Simulation summary

According to PET-OMat-S (machine-learned potential), alpha-zirconium (P6_3/mmc, no. 194) (under biaxial strain of -1.5% in the (10-10) plane) has a minimum optical phonon frequency ω_min at the Γ point (imaginary modes negative) of 65.40 1/cm.

According to MACE-MPA-0 (machine-learned potential), CrMoN2 (R-3m) (remark: not the ground state) has a minimum optical phonon frequency ω_min at the Γ point (imaginary modes negative) of -77.81 1/cm.

According to PBEsol, Mg2SnSiO6 (R3) (on the lattice of Mg2GeSiO6) has a minimum optical phonon frequency ω_min at the Γ point (imaginary modes negative) of 208.0 1/cm.

At the PBEsol level, MoW2Si6 (C222, no. 21) ([001] axis strained uniaxially by -0.5%) shows a minimum optical phonon frequency ω_min at the Γ point (imaginary modes negative) of 156.4 1/cm.